DFT results

With r2SCAN+U, we obtain for SrCoRuO5 [P21/c] an energy of formation of -1.6 eV per atom.
With r2SCAN, we obtain for Pb3SnO8 [P3221] a calculated band gap of 0.9 eV.
With r2SCAN, we obtain for Cu2Al2SeS3 [C2] a bulk modulus of 84 GPa.
Calculations on the (110) facet of tetragonal Hf2ZnSb3 [P-4m2] with r2SCAN yield a work function of 4.5 eV.